DFT results

With optB88-vdW//rev-vdW-DF2, we obtain for the surface reaction Al(C₂H₅)Cl₂* → Al(C₂H₅)Cl* + Cl* over η2-CuAl(001) (Al/Cu termination, b < c < a setting) (remark: this method puts whole depositions too far uphill) a reaction energy with each species adsorbed separately of 0.18 eV.
Calculations on the post-reactive complex in the gas-phase abstraction reaction of O atoms with RhH(CO)₄ to give Rh(CO)₄ and OH (spin multiplicity 3) with ωB97M-V//ωB97X-D3(BJ) (remark: not checked against measurements) yield a H(298 K) − ΣH(free reactants, 298 K) of -227.7 kJ/mol.
Calculations on C on B's site next to a vacancy of B in h-BN (P63/mmc) (at the measured lattice, charge -2, atom: B with 4 N at 1.54 to 1.62 Å, 1.6 Å from the defect) with DFT (r2SCAN) yield a ground-state q_Bader(B) of 2.24 e and a defect-induced change in the Bader charge on boron of 0.02 e.
With RPBE//rev-vdW-DF2, we obtain for Al(N(CH3)3) adsorbed on Al/Cu-terminated θ-CuAl2(101) (remark: the same calculation in rev-vdW-DF2 missed its lab check) an energy of formation from Al(s), CH₄(g), NH₃(g) and H₂(g) of 2.68 eV.
Calculations on the aqueous conversion of [CuI2(H2O)]⁻ (distorted trigonal planar, singlet) to [CuI2]⁻ (linear, singlet) (balanced by liquid water) with r2SCAN-D4/SMD//B3LYP-D4 with no outer waters (remark: not checked against measurements) yield a standard Gibbs energy change (ΔG°, 25 °C) of -8.0 kJ/mol.
Calculations on CO adsorbed on hydroxylated MgO(111), with 13.1 bridging OH per nm² (molecular adsorption, coverage 1.09 nm⁻²) with rev-vdW-DF2//r2SCAN+rVV10 (remark: not checked against measurements) yield a ΔE_ads (negative means binding) of -0.11 eV.
With harmonic transition-state theory on rev-vdW-DF2, we obtain for the reaction AlH(CH3)2* → Al(CH3)2* + H* on Al/Ir-terminated IrAl(110) precovered with 7.8 Cl per nm² (1.02 nm² cell) (remark: this method missed its lab check on clean surfaces' barriers; an adsorbed state may be short-lived; it may split as it lands; the saddle has no imaginary mode on a rigid slab; the layer rearranges into a higher form than its reference, and a lower one may exist; the saddle is mainly another motion than the bond's breaking) a log₁₀ of the forward rate constant k_f (s⁻¹) at 200 °C of 12.0, a log₁₀ of the forward rate constant k_f (s⁻¹) at 300 °C of 12.1 and a log₁₀ of the forward rate constant k_f (s⁻¹) at 400 °C of 12.1.
Calculations on RhCl(CO) adsorbed on Al/Rh-terminated RhAl(110) precovered with 4.0 Cl per nm² (1.01 nm² cell) with rev-vdW-DF2 (remark: the layer rearranges into a higher form than its reference, and a lower one may exist) yield a q_ads (Bader) of -1.27 e, an adsorption-induced work function change of 0.63 eV and a highest unscaled harmonic adsorbate frequency ω_max of 1836 cm⁻¹.
Calculations on a surface O atom (bonded to 3 La, and to Si of the adsorbate; 0.6 Å above the adsorbate-free surface's top heavy atom) beside reacted SiCl4 (split into Cl3Si (on La and O) and Cl (on La)) on clean (0001) surface of hexagonal La₂O₃ (0.83 nm⁻² coverage) with r2SCAN on r2SCAN+rVV10 geometries (remark: other products may be lower) yield a Bader atomic charge q(O) in the electronic ground state of -1.57 e.
Calculations on the gas-phase protolysis Pt(MeCp)(CH3)3 + CH3C(O)OH → Pt(CH3C(O)O)(CH3)3 + MeCpH (MeCpH: 1-methylcyclopentadiene) with ωB97X-D3(BJ) yield a Pt–C interatomic distance for the bond that reacts in the first reactant of 2.31 Å, a MBO of the reacting Pt–C bond in reactant 1 of 1.36, a Hirshfeld charge of Pt in the first reactant of 0.49 e, a H–O interatomic distance for the bond undergoing reaction in the second reactant of 0.97 Å and a Mayer bond order of the reacting H-O bond in the second reactant of 0.95.
Calculations on a Ga atom (bonded to 4 O; to 5 O without the defect; 2.80 Å from the defect) at interstitial H (charge -1; as a hydroxyl; nearest metals Ga at 2.4 Å, Zn at 2.7 Å, Ga at 2.8 Å, Ga at 3.0 Å and Ga at 3.0 Å) in a-Ga-Zn-O (cation ratio Ga:Zn = 2:1) with DFT (r2SCAN) (remark: not checked against measurements; a learned potential made the glass; metals trap two of the electrons; without the cell's charged background, about 0.2 eV higher per unit of positive charge; with the core hole its sign may differ) yield an initial-state ΔBE(Ga 1s) vs. the Ga mean in the defect-free film of -0.07 eV and an initial-state Ga 1s core-level binding energy shift relative to the same atom in the defect-free structure of -0.03 eV.
Calculations on an O atom (bonded to 3 In; 3.33 Å from the defect) at interstitial H (charge -1; as a hydroxyl; nearest metals In at 2.4 Å, In at 2.7 Å, In at 2.8 Å, Ga at 2.9 Å and In at 3.4 Å) in amorphous multicomponent oxide with In, Ga and Zn cations in a mole ratio of 10:1:1 with LAK on r2SCAN geometries (remark: such values missed their lab check; a learned potential made the glass; the structure isn't a minimum in HSE06; it may ionize in a larger cell; metals trap two of the electrons, and in HSE06 such forms are almost never as stable as charge +1; includes a lasting rearrangement of the glass) yield a ¹⁷O quadrupole coupling C_Q (eQV_zz/h) of 4.90 MHz.